First-principles data

Formula & Case & Functional & Remark & Log10 of the uptake rate on Mo(110) over that on Si3N4 (550 °C) \\
\hline
uncovered Mo(110) vs. NH$_2$/NH-terminated amorphous Si$_3$N$_4$ (4.3 and 4.3 per nm² respectively) & initial uptake of MoO2Cl2 after the inhibitor 1,2,4-triazole (100 Pa; a layer with a one-molecule gap in each cell wherever it stays), p$_{precursor}$ = 10 Pa & transition-state theory on rev-vdW-DF2//r2SCAN+rVV10 (no better than guessing on published processes) & this method missed its lab check on sticking probabilities; first steps on ideal surfaces, not a film's selectivity; one patch of a glass that a learned potential made; the slab has a lower form; this approach missed its lab check on selectivity; uptake on Mo(110) may be too high & 7.3 \\